DFT results

formula; space group; system; theory; remark; highest Γ-point phonon frequency [cm^-1]
trigonal MnTeF; P3m1; -; LDA; "not the ground state; without LO-TO splitting"; 271
rhombohedral ordered Sn0.4Si0.2Ge0.4; R3m; at 8 gigapascals; PBEsol; without LO-TO splitting; 397